First-principles data

Formula	Space group	Case	Functional	Remark	Surface energy σ [J/m^2]	experimental value
(010) monoclinic Zr2CN surface	C2/m, monoclinic	6.6 Å thick film	RPBE	doubtful: it includes the strain energy of another functional's geometry	2.9	-
(10-10) h-MgO surface	-	15.1 Å thick film	rigid-ion Morse (force field)	-	1.1	MgO (Fm-3m): mean surface energy 1.04 J/m² (powder, heat of solution)